Crystal, Symmetry, System, Functional, Remark, Result
"amorphous multicomponent oxide with In, Ga and Zn cations in a mole ratio of 3:1:1", -, "42 In atoms, undefected host, quenched structure no. 7", HSE06 on r2SCAN geometries, "such values missed their lab check, which had only other elements; a learned potential made the glass", mean size of the quadrupole coupling C_Q of ¹¹⁵In (over all) 225 MHz; mean size of the quadrupole coupling C_Q of ¹¹⁵In (over the 16 bonded to 5 O) 267 MHz; mean size of the quadrupole coupling C_Q of ¹¹⁵In (over the 24 bonded to 6 O) 197 MHz
vitreous Na₂Si₂O₅, -, "reaction Na-O + HF → Na-F + H-O of one molecule with one Na-O bond, lowest value found among bonds of this type", r2SCAN+rVV10, this method missed its lab check on reaction energies; a learned potential made the glass; the search is unsure in glasses with a metal, "reaction energy (from the free gas and the empty glass, negative if favourable) -2.04 eV"
reaction Mo(N(CH3)2)4* → Mo(CH3NCH2)(N(CH3)2)3* + H* on Si-terminated tetragonal MoSi2(112) precovered with 3.6 N(CH3)2 per nm², -, lateral cell area: 1.65 nm², harmonic transition-state theory on optB88-vdW//rev-vdW-DF2, "the same calculation in rev-vdW-DF2 missed its lab check on clean surfaces' barriers; may be too fast, as any rise to the separated fragments isn't counted", "log10 of the forward rate constant in s⁻¹ (200 °C) 3.2; log10 of the forward rate constant in s⁻¹ (300 °C) 4.9; log10 of the forward rate constant in s⁻¹ (400 °C) 6.0; log10 of the reaction probability per collision from the gas (300 °C, if the layer doesn't block it) -5.6"
isolated Pt adatom on Au(111) under 1.5% biaxial compressive strain, -, -, RPBE, not checked against measurements, hopping diffusion barrier in the easiest direction 0.105 eV
5-atom Bi cluster on the β-Si₃N₄(101̄0) surface terminated by 4.5 NH₂ and 4.5 NH per nm², -, unreacted with the surface, rev-vdW-DF2, the same calculation in r2SCAN+rVV10 missed its lab check, energy of the heaped or upright form less the flat-lying form -1.10 eV
"hydroxylated monoclinic ZrO2(-111), with 4.5 bridging OH per nm²", -, "surface Zr atom (bonded to 6 O, and to N of the adsorbate; 1.5 Å below the adsorbate-free surface's top heavy atom) beside intact adsorbed NMe3, coverage 0.75 per nm²", r2SCAN on r2SCAN+rVV10 geometries, -, "Bader charge of Zr (ground state) 2.65 e; Bader charge of Zr (with the core hole, counting its charge) 2.69 e"
"(001)-oriented GaP (2×2 surface, H-covered)", -, "reaction Zn(C2H5)2(g) + H* → ZnC2H5* + C2H6(g) (exchange with a surface group; the molecule's C atom bonds to the surface group's H atom, and the rest of the molecule stays on the surface) at a surface P atom, H:dimer ratio 1:1, 1.18 nm² cell", HSE06-D3(BJ)//r2SCAN+rVV10, "its k-points omit Γ, so the gap may be too wide", "theoretical gap of the thin slab with its surface states (before the step) 2.46 eV; highest occupied level of the slab (before the step, relative to vacuum) -5.36 eV; lowest unoccupied level of the slab (before the step, relative to vacuum) -2.90 eV; theoretical gap of the thin slab with its surface states (at the transition state) 2.41 eV; theoretical gap of the thin slab with its surface states (after the step, with any gaseous product gone) 2.44 eV; highest occupied level of the slab (after the step, with any gaseous product gone, relative to vacuum) -5.14 eV"
uncoated GaN(101̄0) substrate, -, "ordered monolayer of the thiol C10H5F17S (R-SH → RS* + H*, R = 1H,1H,2H,2H-perfluorodecyl, H* on a surface anion), packing density 2.43 molecules/nm², 2 per supercell", rev-vdW-DF2, this kind of calculation missed its lab check, "monolayer thickness (from the uncoated surface's top atom to the molecules', not counting H) 10.7 Å"
HCHO adsorbed on the Ir(111) surface precovered with 7.8 × 10^14 Cl atoms/cm², -, lateral cell area: 1.03 nm², rev-vdW-DF2, "the layer rearranges into a higher form than its reference, and a lower one may exist; an adsorbed state may be short-lived; the search may have missed a lower arrangement of the layer", net Bader charge on the adsorbate 0.01 e; work function change on adsorption -0.60 eV; highest harmonic wavenumber of the adsorbate 3083 cm-1
"bare Ge(100), with buckled dimers (p(2×2))", -, "C atom (in C2H6N; bonded to 3 H and N; one of 2 alike) of the adsorbed product of the step SiH(NMe2)3 → SiH(NMe2)2* + NMe2*, coverage 0.78 per nm²", r2SCAN on r2SCAN+rVV10 geometries, the product may have lower forms, "Bader charge of C (ground state) 0.43 e; Bader charge of C (with the core hole, counting its charge) -0.77 e; adsorbate's gain of Bader electrons with the core hole (which overstates the charge transfer) 0.22"
Ta2Si, I4/mcm, "free-standing 0.49 nm diameter [001] nanowire, 6 atoms per repeat, as Ta4Si2", r2SCAN, -, share of the bulk's bonds lost in the ideal cut (bonds of up to 3.16 Å) 42 %; share of undercoordinated atoms in the ideal cut 100 %
the reaction 3 Ni(CO)4(g) + Al(CH3)3(g) → Ni3Al(s) + 12 CO(g) + 3 CH3(g), -, -, RPBE//rev-vdW-DF2, "this method missed its lab check, putting depositions too far uphill", electronic reaction energy 11.30 eV; reaction free energy with each gas at 1 bar (200 °C) 3.37 eV; reaction free energy with each gas at 1 bar (300 °C) 1.88 eV; reaction free energy with each gas at 1 bar (400 °C) 0.42 eV
ScF₃(100) at its fivefold site, -, "ligand transfer F* + Zn(CH3)2 → CH3* + ZnF(CH3), which hands CH3 to a top Sc atom (originally bonded to 5 F), A = 1.62 nm² per surface cell", RPBE//r2SCAN+rVV10, r2SCAN+rVV10 missed its lab check on barriers; no saddle was found; the product has a lower form, "activation barrier (from the adsorbed state) 1.79 eV; overall barrier (largest rise from any state to a later one, desorption included) 2.12 eV"
the gas-phase abstraction Mo((CH3)3CN)2(N(CH3)2)2 + OH → Mo(CH3C(CH2)(CH3)N)((CH3)3CN)(N(CH3)2)2 + H2O, -, -, PW6B95-D3(BJ)//ωB97X-D3(BJ), the same calculation in ωB97M-V missed its lab check on activation energies, "activation enthalpy at 298 K (from separated reactants, doublet path) -24.2 kJ/mol"
reaction ScCp3* → ScCp2* + (Cp)* on Al/Sc-terminated Al3Sc(111) precovered with 10.3 Sc per nm², -, lateral cell area: 2.03 nm², optB88-vdW//rev-vdW-DF2, "the same calculation in rev-vdW-DF2 missed its lab check on clean surfaces' barriers; the program warned about an electronic state; only an estimate, as no saddle converged", energy of the transition state relative to the gas-phase reactant -3.65 eV
bare α-Al2O3(1-102), -, "ordered monolayer of the carboxylic acid C5H10O2 (R-COOH → RCOO* + H*, R = butyl, H* on a surface anion), 2.74 molecules per nm², 2 per cell", BEEF-vdW on rev-vdW-DF2 geometries, this kind of calculation missed its lab check; such changes were mostly too negative, "change in work function on coating (the step in the vacuum level, with no band bending) -0.98 eV"